Simulation summary

With DFT (r2SCAN), we obtain for RuPt<sub>2</sub> (space group I4/mmm) a DOS within ~0.2 eV of E<sub>F</sub> of 1.319 states/eV per atom, an average Fermi velocity of 4.175 10⁵ m/s, an intraband plasma frequency ω<sub>p</sub> (isotropic average) of 7.464 eV, a basal-plane Drude plasma energy ħω_p of 7.927 eV, a c-axis unscreened plasma energy of 6.439 eV and a ⟨ρλ⟩ (orientational average) of 4.728 10⁻¹⁶ Ω m².
Calculations on ZrVS3Se (space group P3m1) with hybrid DFT (HSE06) (remark: doubtful: it includes the strain energy of another functional's geometry) yield a ΔE<sub>f</sub> of -1.30 eV per atom.